DFT results

GGA-PBEsol gives BeCd5S2Te4 [No. 156] a volumetric mass density of 5.481 g cm⁻³, a mean nearest-neighbor separation of 2.562 Å, a lattice parameter along the a axis of 4.323 Å, a c lattice constant of 21.44 Å and a mean radius of the first coordination shell around the beryllium site of 2.076 Å.